| Compound | Space group | System | Functional | Remark | Specific surface energy [J/m^2] |
|---|---|---|---|---|---|
| L21 TiPd$_2$Al(110) surface | - | 6.6 Å film | DFT (PBEsol) | - | 1.64 |
| Cd$_3$ZnS$_3$Te(010) surface | Cm | 4.1 Å film | HSE06 hybrid DFT | - | 0.21 |
| MgPd$_2$(001) surface | Pnma | 8.1 Å film | DFT (PBEsol) | - | 1.58 |
| CdSb2 | P-3m1 | (0001) surface, 21.9 Å film | sX-LDA | doubtful: it includes the strain energy of another functional's geometry | 1.01 |